First-principles data

Crystal, Method, Remark, Result
gas-phase reaction Zn(NEtMe)2 → Zn(NHMe)(NEtMe) + C2H4, CCSD(T)//PBE0-D3(BJ), not checked against measurements, single-step enthalpy barrier at 298 K 264.2 kJ/mol
gas-phase reaction Hf(OEt)4 → HfH(OEt)3 + MeCHO, ωB97M-V, not checked against measurements; the saddle lies below the separated products, single-step enthalpy barrier at 298 K 197.6 kJ/mol; Gibbs activation energy of the one-step reaction at 298 K and 1 bar 206 kJ/mol; Gibbs activation energy of the one-step reaction at 500 K and 1 bar 209 kJ/mol; Gibbs activation energy of the one-step reaction at 700 K and 1 bar 212 kJ/mol; one-step entropy change on activation at 298 K and 1 bar -27 J/(mol K)
gas-phase reaction Al(CH2CHCH2)(CH3)2 → Al(CH3) + CH3CH2CHCH2, RPBE//PBE0-D3(BJ), the same calculation in ωB97M-V missed its lab check on main-group barriers, single-step activation enthalpy at 298 K 231.5 kJ/mol
gas-phase reaction Hf(OMe)3(OiPr) → HfH(OMe)3 + Me2CO, r2SCAN-D4//PBE0-D3(BJ), not checked against measurements; the saddle lies below the separated products, single-step enthalpy barrier at 298 K 175.0 kJ/mol